{"formula": "Cu at the Σ3 (111)[1-10] symmetric tilt grain boundary in bcc Mo", "case": "substituting for Mo, 2.91 solute atoms per nm²", "xc": "r2SCAN + Landauer transport", "remark": "this method missed its lab check on pure metals' clean boundaries; may not be converged", "specific resistance added to the clean boundary's [fΩ m²]": 0.027, "specific resistance [fΩ m²]": 0.813, "mean electron reflection probability [%]": 49.6, "Landauer conductance per area [×10¹⁵ S/m²]": 0.6098}
{"formula": "O interstitial solute at the 64° (8 -9 1 12)/(3 2 -5 -18) asymmetric GB in hcp-Ru", "case": "MLIP stability rank 134/159 (rank 1 most stable), solute coverage 0.8 atoms/nm²", "xc": "PBEsol + Landauer transport", "remark": "the same calculation in r2SCAN missed its lab check on pure metals' clean boundaries", "specific resistance added to the clean boundary's [fΩ m²]": 0.068, "specific resistance [fΩ m²]": 0.759, "mean electron reflection probability (incident from the (8 -9 1 12) grain) [%]": 55.7, "mean electron reflection probability (incident from the (3 2 -5 -18) grain) [%]": 57.5, "Landauer conductance per area [×10¹⁵ S/m²]": 0.7454}
{"formula": "Co solute at the Σ9 (114)[1-10] STGB in fcc Cu", "case": "substitutional solute on the Cu site, 3.69 atoms nm⁻²", "xc": "LDA + Landauer transport", "remark": "the same calculation in r2SCAN missed its lab check on pure metals' clean boundaries; a lower structure may exist; the solute hardly binds there; the solute's site lies off the boundary plane; the functionals differ widely on the added resistance; what a magnetic solute adds depends strongly on the functional; may not be converged", "specific resistance added to the clean boundary's [fΩ m²]": 0.178, "specific resistance [fΩ m²]": 0.293, "mean electron reflection probability [%]": 25.0, "Landauer conductance per area [×10¹⁵ S/m²]": 0.8528}